First-principles data

## half-Heusler GeNiTi
AM05 results
directionally averaged hole effective mass (harmonic mean): 0.879 m₀